Computed values

Task: estimate the ωB97M-V without VV10//ωB97X-D3(BJ) result for gaseous Sn(NCO)4 (name: tetrakis(isocyanato)tin) (remark: not checked against measurements).
Answer: mean static electronic polarizability ⟨α⟩ 17.1 Å3

Q: What does HSE06 give for a nearest-neighbor B_Si–N_O pair in quartz (silica) in P3₂21 (charge +1, spin 1/2, about C1 symmetry, nucleus: B with 2 O at 1.32 to 1.33 Å and 1 N at 1.54 Å, part of the defect, 1.54 Å from the atom with the most spin) (remark: in a test radical the isotropic part was over 25% off the all-electron value)?
A: The isotropic component of the boron-11 hyperfine interaction is -21.1 MHz and the axial part b of the boron-11 hyperfine tensor (where A∥ = a + 2b) is 2.77 MHz.

Q: What does PBEsol + Boltzmann transport with a constant mean free path give for MnP-type palladium monosilicide in Pnma (r2SCAN cell and atomic positions, with c > a > b) (remark: not checked against measurements)?
A: The three-axis-averaged transverse orbital Δρ/ρ(0) at Bℓ = 100 T nm (ℓ the mean free path) is 1.4 %, the three-axis-averaged transverse orbital Δρ/ρ(0) at Bℓ = 1000 T nm (ℓ the mean free path) is 31 %, the orbital LMR at B × MFP = 100 T nm (mean of three axes) is 0.50 % and the orbital LMR at B × MFP = 1000 T nm (mean of three axes) is 10 %.

Task: estimate the rev-vdW-DF2 result for the surface reaction COH_ads → CO_ads + H_ads on CoSi(100), Co/Si termination (remark: the saddle has no imaginary mode on a rigid slab; the saddle is mainly another motion than the bond's breaking).
Answer: d(O–H) at the transition state for the bond being cleaved 1.07 angstrom, net adsorbate charge at the transition state from Bader analysis -0.19 e and ZPVE correction to the forward barrier height -0.11 eV

Task: estimate the optB88-vdW//rev-vdW-DF2 result for the reaction Ti(N(CH3)2)3Cp(g) + Si2H6(g) → TiSi2(s) + 3 CH3NCH2(g) + 5/2 C2H4(g) + 2 H2(g) (remark: this method missed its lab check, putting depositions too far uphill).
Answer: ΔE_elec of reaction 4.07 eV, reaction free energy at 200 °C with each gas at 1 bar -0.04 eV, reaction free energy at 300 °C with each gas at 1 bar -0.83 eV and reaction free energy at 400 °C with each gas at 1 bar -1.62 eV

Q: What does r2SCAN + Boltzmann transport with a constant mean free path give for AuTe₂I in Pmma (r2SCAN-optimized geometry with lattice parameters b < c < a) (remark: not checked against measurements; without dispersion, so weakly bound layers or chains may lie too far apart; its Fermi surface is small, so slight doping could change this greatly)?
A: The three-axis-averaged transverse orbital Δρ/ρ(0) at Bℓ = 100 T nm (ℓ the mean free path) is 3.2 %, the three-axis-averaged transverse orbital Δρ/ρ(0) at Bℓ = 1000 T nm (ℓ the mean free path) is 180 %, the orbital LMR at B × MFP = 100 T nm (mean of three axes) is 0.27 % and the orbital LMR at B × MFP = 1000 T nm (mean of three axes) is 2.3 %.

Task: estimate the TASK on r2SCAN+rVV10 geometries result for tetragonal (P4mm) BaTiO₃(001) sandwiched between short-circuited Pt(001) electrodes (9 cation planes thick, ending in BaO, fcc Pt strained to fit the film, abrupt single-domain model) (remark: not checked against measurements; the film is so thin that its interfaces distort its middle).
Answer: out-of-plane internal field E_int in the film (positive if parallel to the polarization) 1.8 MV/cm

Q: What does GGA-PBEsol give for grain-boundary Ta in fcc Rh, S11 (113)[11̄0] symmetric tilt boundary (solute coverage of one atom per 0.84 nm²) (remark: only its sign in r2SCAN was checked against measurements)?
A: The Rice-Wang change in work of separation per solute atom, solute left in its as-cleaved position (negative if embrittling) is -0.01 eV.

Task: estimate the r2SCAN+rVV10 result for a shorted capacitor of tetragonal (P4mm) BaTiO3 (001) between Fe(001) electrodes (17 cation planes thick, ending in TiO2, bcc Fe strained to fit the film, abrupt single-domain model) (remark: not checked against measurements; carriers spilled into the film in r2SCAN+rVV10, so barriers and fields reflect a pinned band edge, not the interface).
Answer: out-of-plane polarization ratio P_mid-film/P_bulk 90 %

Task: estimate the r²SCAN result for a Ga atom (neighbours O at 1.92, 1.97, 1.97, 1.99 and 2.05 Å; H at 1.72 Å; nearest metal Ga at 2.69 Å; 1.72 Å from the defect) at interstitial H (charge -1; as H on metal; nearest metals Ga at 1.7 Å, Ga at 1.8 Å, Ga at 2.6 Å, Ga at 3.2 Å and Ga at 3.4 Å) in amorphous form of Ga₂O₃ (remark: not checked against measurements; a learned potential made the glass; usually not the lowest form at this charge; without the cell's charged background, about 0.2 eV higher per unit of positive charge; with the core hole its sign may differ).
Answer: Ga 1s binding energy shift in the initial-state approximation, relative to the Ga mean in the pristine film -0.74 eV and Ga 1s binding energy shift without final-state effects, relative to the same atom in the absence of the defect -0.20 eV

Q: What does r2SCAN+rVV10 give for the reaction C3H7Cl2Si* + H2O → C3H8Cl2Si + OH* at a full inhibitor layer of trichloro(propyl)silane (bound by Si(nPr)Cl3 → SiC3H7Cl2* + Cl*; 2.0 per nm²) on bare Cu(111) (1.48 nm² cell) (remark: this method missed its lab check on layers' densities and losses; includes a rearrangement of the surface)?
A: The Ea from the adsorbed state is 1.20 eV.

Task: estimate the r2SCAN+rVV10 result for a tetragonal PbZr₀.₅Ti₀.₅O₃(001) film (space group P4mm) between two short-circuited SrO-terminated SrNbO₃(001) electrodes (17 cation planes thick, ending in (Zr,Ti)O2, ordered alloy, cubic perovskite SrNbO3 strained to fit the film, abrupt single-domain model, at the interface that the polarization points away from) (remark: not checked against measurements).
Answer: surface density of contacts between the film's Zr and the electrode's O 3.1 per nm², minimum d(Zr–O) across the interface (film Zr, electrode O) 2.35 angstrom, average length of interfacial contacts between Zr atoms of the film and O atoms of the electrode 2.35 angstrom, surface density of contacts between the film's Ti and the electrode's O 3.1 per nm², minimum d(Ti–O) across the interface (film Ti, electrode O) 2.39 angstrom and average length of interfacial contacts between Ti atoms of the film and O atoms of the electrode 2.39 angstrom